Calculated properties

[r2SCAN meta-GGA] WC-type niobium nitride, [112̄0] axis strained by -3%, remaining dimensions unchanged: DOS near EF (about ±0.2 eV) = 0.079 states/eV per atom, E_strain = 19.70 meV per atom, σ (uniaxial, tension positive) = -20.22 GPa
[DFT-LDA] K2GeF6 (space group Fm-3m): electron effective mass m* = 0.62 m_0
[BEEF-vdW] CuNiGe₃O₈ (space group #8): largest atomic spin magnetic moment = 1.600 μB
[rVV10] CdCrSn (space group #129): net magnetization = 0.00 μB per atom
[DFT (PBEsol)] MgPt₂In (space group #123) (remark: doubtful): average Fermi velocity = 9.448 10⁵ m/s
[DFT (PBEsol)] La₂AgAuIn₂Ga₄ (space group #5), -0.8% (001) biaxial strain: theoretical bandgap = 0.00 eV
[DFT-LDA] BaAgAuSiSe₄ (space group #5): enthalpy of formation = -0.74 eV per atom
[TASK] Li₂TlAsO₄ (space group #121): directionally averaged hole effective mass (harmonic mean) = 1.123 m_0
[HSE06 hybrid DFT] Ce2Zn2Al4SiGe (space group Amm2) (remark: doubtful): volume per atom = 19.4 Å3/atom
[PET-OMat-S (machine-learned potential)] Mg₂HgSTe₂ (space group #44): volume per atom = 31.3 Å3/atom
[r2SCAN meta-GGA] Li₂Ag₂TiS₄ (space group #21): electron effective mass m* = 1.57 m_0
[r2SCAN meta-GGA] Cs₂AuAs (space group #63): volume per atom = 37.0 Å3/atom
[HSE12s] AgZr2Al (space group P4/mmm), on the lattice of MgZr2Al: DOS near EF (about ±0.2 eV) = 0.796 states/eV per atom, average Fermi velocity = 5.092 10⁵ m/s
[PET-OMAD-S+D3(BJ) (machine-learned potential)] Al₄Se₃S₃ (space group #1): B0 = 41 GPa
[HSE06 hybrid DFT] Ta₂WSiC₄ (space group #156): volume per atom = 12.7 Å3/atom
[vdW-DF] KNaAu2S2 (space group Amm2): electron effective mass m* = 0.67 m_0
[HSE06 hybrid DFT] Nb₆Mo (space group #12) (remark: without LO-TO splitting): top zone-centre optical mode = 220 1/cm
[HSE06 hybrid DFT] VW₂ (space group #12): volume per atom = 14.9 Å3/atom
[DFT-LDA] BaMgAsH (space group #156), cell parameters taken from BaMgSbH: theoretical Eg (direct) = 1.355 eV
[PET-MAD-S 1.6+D3(BJ) (machine-learned potential)] chalcopyrite zinc tin antimonide, uniaxial strain ε = -3% along [110]: lowest Γ-point phonon frequency excluding acoustic modes (imaginary reported as negative) = 54.64 1/cm
[HSE06 hybrid DFT] BaCu2O2 (space group I41/amd), +4.5% shear strain between [100] and [001]: theoretical bandgap = 2.58 eV
[PBEsol+D3(BJ)] ZnO (space group F-43m), +1.12% shear strain between [001] and [110]: E_strain = 0.280 meV per atom, shear stress = 0.683 GPa
[PET-OMAD-S (machine-learned potential)] La2In3AgS8 (space group Imm2): volume per atom = 25.0 Å3/atom
[vdW-DF-C09] Ag2ScInS4 (space group I-4), +3.6% shear strain between [001] and [100]: theoretical Eg (direct) = 1.649 eV
[PET-OMat-S (machine-learned potential)] Ca₂PtRh₃ (space group #166): enthalpy of formation = -0.58 eV per atom
[r2SCAN meta-GGA] AuCuSc₂Te₄ (space group #121), cell parameters taken from AuCuIn₂Te₄ (remark: without LO-TO splitting): top zone-centre optical mode = 242 1/cm
[DFT (PBEsol)] In₃AlP₄ (space group #121): c33 = 102.0 GPa, c44 = 46.79 GPa, isotropic Poisson ratio (VRH) = 0.288, Vickers hardness (empirical model) = 5.328 GPa, polycrystalline longitudinal sound velocity = 5.261 km s⁻¹, polycrystalline shear wave velocity = 2.871 km s⁻¹
[MACE-MPA-0 (machine-learned potential)] SrLaPd₆Au₄ (space group #71): volume per atom = 20.1 Å3/atom
[PET-OMat-S (machine-learned potential)] CoMn₈ (space group #139) (remark: not the ground state): enthalpy of formation = -0.02 eV per atom
[r2SCAN+D3(BJ)-ATM] K₂Li₂TiSe₄ (space group #12) (remark: doubtful): electron effective mass m* = 0.51 m_0
[r2SCAN meta-GGA] ThCr2Si2-type SrCo₂Si₂, -0.5% (001) biaxial strain: lattice strain Δd/d0 of the (001) planes = 0.704 %
[DFT (PBEsol)] KLiCdS₂ (space group #156): theoretical Eg (direct) = 1.598 eV